First-principles data

compound	symmetry	system	functional	computed band gap [eV]	lab value
trigonal ordered Sc0.5Al0.5N	P3m1	-	HSE06 hybrid DFT	4.40	-
cubic SrF2	Fm-3m	-0.8% biaxial strain in the (001) plane	DFT (PBEsol)	6.87	-
white tin (Sn)	-	at 2 gigapascals	DFT-LDA	0.00	Sn (I41/amd) at ambient pressure: band gap = 0 eV (a metal, no gap)
tetragonal Mo2ZrTiN4	P4mm	-	r2SCAN meta-GGA	0.00	-